TASK on r²SCAN geometries predicts that InAlP2:C (space group P-4m2) with C substituting 3.12% of P, [C_P] = 6.8×10²⁰ cm⁻³ (ordered alloy phase, periodic dopants in the neutral charge state, undoped r2SCAN lattice vectors, spin-orbit effects omitted) (remark: the same calculation in HSE06 missed its lab check; the band edge that is followed isn't the host's outermost in this method) has a calculated ΔEg on doping (host-like band edges) of -0.013 eV.
r2SCAN predicts that an N dangling bond (backed by two Si) with added OH near the interface of Si4O5N2 on Si(001) (in the amorphous Si4O5N2, 4.5 Å away from interface 2) (remark: one site in one model; shallow levels aren't counted; a lower structure may be missing) has a stable charge state throughout the Si band gap of 0.00 e.
r²SCAN ΔSCF gives the nearest metal to an H on metal at an O vacancy holding one H (charge -1; with two electrons trapped on metals) in amorphous In-Ga oxide (In:Ga = 1:1) (remark: not checked against measurements; a learned potential made the glass; without the cell's charged background, about 0.2 eV higher per unit of positive charge; some sites may ionize in a larger cell; some sites aren't minima in HSE06; some sites include a lasting rearrangement of the glass; most sites are probably less stable than at charge +1) a Ga 2p XPS binding-energy shift from the element's average in the defect-free film (mean over 18 Ga-occupied sites) of -0.12 eV, a minimum Ga 2p core-level binding-energy shift over 18 Ga sites (relative to the Ga mean in the defect-free film) of -0.74 eV, a highest Ga 2p core-level shift among 18 Ga sites, relative to the mean Ga 2p binding energy of the defect-free film of 0.66 eV, a site-averaged gallium 2p core-electron binding energy shift (ΔCEBE) for the 14 sites bonded to 3 oxygen and 1 hydrogen atoms, relative to the gallium mean in the defect-free film of -0.10 eV and a site-averaged gallium 2p core-electron binding energy shift (ΔCEBE) for the 4 sites bonded to 4 oxygen and 1 hydrogen atoms, relative to the gallium mean in the defect-free film of -0.17 eV.
r2SCAN gives a solute B atom at the [001] symmetric tilt CSL boundary Σ17(410) in fcc Cu (most stable interstitial site, solute coverage of 1 atom per 0.79 nm²) (remark: this method missed its lab check) an E_seg vs. interstitial solute in bulk Cu (E_seg < 0: segregation favored) of -1.56 eV.
optB86b-vdW on r²SCAN geometries predicts that Sb dissolved in NiSi2 in No. 225 (element-rich limits at μi = μi(pure element) or where a vacancy formation energy reaches zero, other compounds neglected) (remark: the same calculation in r2SCAN missed its lab check; this route is in doubt) has an activation energy for Si-vacancy-mediated diffusion at equilibrium under Ni-rich conditions, referenced to the most stable site of 0.73 eV and a Q (V_Si mechanism, equilibrium, Si-rich, from the most stable site) of 1.22 eV.
r2SCAN predicts that the 102 O atoms in amorphous In-Ga-Zn-O (In:Ga:Zn = 3:2:1) (pristine structure from quench run 6) (remark: not checked against measurements; a learned potential made the glass) has a mean initial-state 1s binding energy of the 3 O atoms bound to 3 Ga minus that of all O atoms of 0.60 eV, an initial-state O 1s core-electron binding energy (CEBE) relative to the mean of all O atoms, averaged across the 19 with bonds to 2 In and 1 Ga of -0.05 eV, an initial-state O 1s core-electron binding energy (CEBE) relative to the mean of all O atoms, averaged across the 5 with bonds to 2 In and 2 Ga of 0.29 eV, an avg. O 1s ΔBE vs. overall mean (initial state, 6 sites bonded to 2 In + 1 Ga + 1 Zn) of 0.14 eV, a mean initial-state 1s binding energy of the 7 O atoms bound to 3 In minus that of all O atoms of -0.37 eV and an initial-state O 1s core-electron binding energy (CEBE) relative to the mean of all O atoms, averaged across the 7 with bonds to 3 In and 1 Ga of 0.18 eV.
r2SCAN gives a Si-on-Hf antisite neighboring N at the O position in zircon-type HfSiO4 (defect charge of +3) a Q_Si (Bader, single atom at r = 3.8 Å from the defect centre) of 3.17 e, a Q_O (Bader, single atom at r = 3.8 Å from the defect centre) of -1.51 e and a Q_O (Bader, single atom at r = 5.4 Å from the defect centre) of -1.60 e.
rev-vdW-DF2 predicts that the step in which adsorbed CCH2CHCC and adsorbed O react to give adsorbed CCHCHCC and adsorbed OH on Ir(100) (remark: not checked against measurements) has a reaction energy for separately adsorbed reactants and products of -0.16 eV.
r²SCAN+rVV10//rev-vdW-DF2 predicts that the elementary step HCOOH* → HCO* + OH* over Ru(0001) in the presence of 2.9 preadsorbed CH2CHCH2 species per nm² (1.02 nm² of surface per periodic cell) (remark: the same calculation in rev-vdW-DF2 missed its lab check on clean surfaces' barriers; any barrier to entering the layer is left out) has a transition-state level on the energy profile, with the gas-phase reactant as zero of -0.83 eV.
HSE06 predicts that an interstitial N atom in Al4Sb3As in No. 215 (atomically ordered alloy) (remark: a lower state may be missing; spin-orbit coupling matters here, and is left out; this method missed its lab check) has a (+1/0) donor level above the valence band of 0.21 eV, a (+1/0) donor level below the conduction band of 1.22 eV, a (0/-1) acceptor level above the valence band of 0.90 eV, a (0/-1) acceptor level below the conduction band of 0.53 eV, a (-1/-3) transition level above the valence band of 1.04 eV and a (-1/-3) transition level below the conduction band of 0.39 eV.
DD-PBE0 on HSE06 geometries gives an interstitial Cu atom neighboring S at the O position in low quartz (SiO2) (charge 0, spin 1/2, about C1 symmetry, nucleus: Cu with 2 O at 2.15 to 2.22 Å, 1 S at 2.22 Å and 1 Si at 2.26 Å, part of the defect and with the most spin) (remark: this charge is never the stable one) a Voronoi spin population of the atom of 0.298 electrons.
PBEsol on HSE06 geometries gives La on Zr's site next to Nb on Zr's site in monoclinic ZrO2 in P21/c (charge -1, spin 1/2, about C1 symmetry, nucleus: Zr with 7 O at 2.06 to 2.27 Å, 3.4 Å from the atom with the most spin) (remark: hardly checked against measurements for such a metal; the isotropic part lacks core polarization) a ⁹¹Zr anisotropic hyperfine coupling constant b (A∥ = a + 2b) of -0.66 MHz.